Computed values

PET-OMat-S (machine-learned potential) predicts that neutral hydrogen in an interstitial position in hexagonal CoPtNi6 [P-6m2] (24-atom supercell, referenced to the pure elements) has a formation energy of 0.1 eV.
PET-MAD-S 1.6 (machine-learned potential) predicts that a neutral missing gallium atom (5-fold site) in tetragonal Ba2InGa3Ge4 [P-4m2] (30-atom supercell, referenced to the pure elements) has a formation energy of 0.8 eV.
r2SCAN+D3(BJ) predicts that a neutral arsenic antisite on the gallium site (site 2 of 3) in triclinic In4Ga3As7 [P1] (28-atom supercell, referenced to the pure elements) (remark: doubtful: it includes the strain energy of another functional's geometry) has a formation energy of 2.2 eV.
r²SCAN predicts that a neutral missing sulfur atom (next to 2 Fe, 1 Rh and 1 S) in monoclinic FeRhS4 [P21/c] (24-atom supercell, referenced to the pure elements) has a formation energy of 1.6 eV.
HSE predicts that a neutral missing zinc atom in tetragonal YPt2Zn [P4/mmm] (32-atom supercell, referenced to the pure elements) (remark: doubtful: it includes the strain energy of another functional's geometry) has a formation energy of 1.0 eV.
r2SCAN+SOC predicts that a neutral missing silver atom (site 4 of 4) in monoclinic Ag7Cu2 [C2/m] (Cu-rich case, periodic cell with 27 atoms) (remark: doubtful: it includes the strain energy of another functional's geometry) has a formation energy of 1.0 eV.
HSE predicts that a neutral Te vacancy in Au2AgAlTe4 [I-42m] (32-atom cell, from the pure elements) (remark: doubtful: it includes the strain energy of another functional's geometry) has a formation energy of 0.9 eV.
r²SCAN predicts that neutral hydrogen in an interstitial position in NbO-type WN (N-rich case, periodic cell with 48 atoms) has a formation energy of 0.5 eV.
optB88-vdW predicts that a neutral missing palladium atom (site 3 of 3) in orthorhombic Pd5Au2Ag [Pbam] (32-atom supercell, referenced to the pure elements) (remark: doubtful: it includes the strain energy of another functional's geometry) has a formation energy of 1.0 eV.
GGA-PBEsol gives a neutral Au vacancy in SrAuZnGa2 [I-4m2] (25-atom cell, from the pure elements) a formation energy of 1.4 eV.
LDA gives a neutral missing potassium atom in monoclinic K2Te5 [C2/m] (K-rich case, periodic cell with 28 atoms) (remark: doubtful: it includes the strain energy of another functional's geometry) a formation energy of 2.6 eV.
HSE gives a neutral Ca interstitial in Ba3Ca [Fm-3m] (32-atom cell, Ba-rich) (remark: doubtful: it includes the strain energy of another functional's geometry) a formation energy of 1.6 eV.
r²SCAN gives a neutral missing carbon atom (site 5 of 7) in monoclinic Si5C7 [Pm] (Si-rich case, periodic cell with 24 atoms) a formation energy of 2.0 eV.
mBEEF predicts that a neutral niobium antisite on the zirconium site (site 1 of 3) in trigonal Zr3NbAl2C2 [P3m1] (32-atom supercell, referenced to the pure elements) (remark: doubtful: it includes the strain energy of another functional's geometry) has a formation energy of 0.5 eV.
LDA gives a neutral Ag vacancy (site 6 of 6) in Ag11CuSn3Sb [Pmm2] (32-atom cell, from the pure elements) (remark: doubtful: it includes the strain energy of another functional's geometry) a formation energy of 0.9 eV.
PET-OMAD-S (machine-learned potential) predicts that a neutral Te vacancy (site 3 of 8) in Mo2RuTe4 [P1] (28-atom cell, from the pure elements) has a formation energy of 1.9 eV.
HSE predicts that a neutral missing silver atom (site 1 of 2) in monoclinic Ag2SnSbTe4 [P2/m] (32-atom supercell, referenced to the pure elements) (remark: doubtful: it includes the strain energy of another functional's geometry) has a formation energy of 0.2 eV.
HSE gives a neutral Cr vacancy in MnCr2S4 [P-1] (28-atom cell, from the pure elements) (remark: doubtful: it includes the strain energy of another functional's geometry) a formation energy of 5.0 eV.
HSE predicts that a neutral missing palladium atom (site 2 of 4) in triclinic Pd7Cu4In [P-1] (24-atom supercell, referenced to the pure elements) (remark: doubtful: it includes the strain energy of another functional's geometry) has a formation energy of 1.3 eV.
SG4 gives neutral lithium in an interstitial position in rhombohedral Pb8S3SeTe4 [R-3m] (32-atom supercell, referenced to the pure elements) (remark: doubtful: it includes the strain energy of another functional's geometry) a formation energy of -0.6 eV.
r²SCAN gives a neutral aluminum antisite on the silver site (next to 5 Ag and 7 Al) in monoclinic Ag3Al5 [P2/m] (Ag-rich case, periodic cell with 32 atoms) a formation energy of 0.3 eV.
GGA-PBEsol gives neutral oxygen in an interstitial position in tetragonal HfIrRh2 [P4/mmm] (32-atom supercell, referenced to the pure elements) a formation energy of -0.5 eV.
rVV10 predicts that a neutral sulfur antisite on the antimony site (next to 3 S and 3 Te) in monoclinic Ge2Sb4S3Te5 [Cm] (42-atom supercell, referenced to the pure elements) has a formation energy of 1.2 eV.
r²SCAN gives a neutral germanium antisite on the carbon site (site 7 of 7) in rhombohedral Sn2Si6C7Ge [R3m] (48-atom supercell, referenced to the pure elements) a formation energy of 1.7 eV.
r²SCAN gives a neutral tin antisite on the platinum site (next to 3 Pt and 3 Sn) in trigonal Ba2Pt4InSn [P-3m1] (32-atom supercell, referenced to the pure elements) (remark: doubtful) a formation energy of 0.7 eV.
rVV10 predicts that a neutral missing barium atom (9-fold site) in hexagonal Ba5Al5P [P-6m2] (44-atom supercell, referenced to the pure elements) (remark: doubtful: it includes the strain energy of another functional's geometry) has a formation energy of 0.6 eV.
HSE predicts that a neutral missing tin atom (next to 1 Se and 5 Te) in monoclinic Pb3Sn3SeTe5 [P2/m] (24-atom supercell, referenced to the pure elements) (remark: doubtful: it includes the strain energy of another functional's geometry) has a formation energy of 1.0 eV.
r²SCAN gives a neutral gallium interstitial in cubic GaAl6BN8 [F-43m] (32-atom supercell, referenced to the pure elements) a formation energy of 5.2 eV.
GGA-PBEsol predicts that a neutral missing germanium atom (next to 4 Sn) in orthorhombic ordered Si0.5Ge0.2Sn0.3 [Imm2] (30-atom supercell, referenced to the pure elements) has a formation energy of 1.2 eV.
GGA-PBEsol predicts that a neutral missing oxygen atom (site 6 of 6) in monoclinic La2YScO6 [Pm] (30-atom supercell, referenced to the pure elements) has a formation energy of 6.2 eV.
PET-OMat-S (machine-learned potential) gives a neutral missing vanadium atom (next to 8 V) in cubic V3W [Fm-3m] (W-rich case, periodic cell with 32 atoms) a formation energy of 2.6 eV.
GGA-PBEsol predicts that a neutral tellurium antisite on the gallium site in rhombohedral AgGaTe2 [R3m] (28-atom supercell, referenced to the pure elements) has a formation energy of 1.0 eV.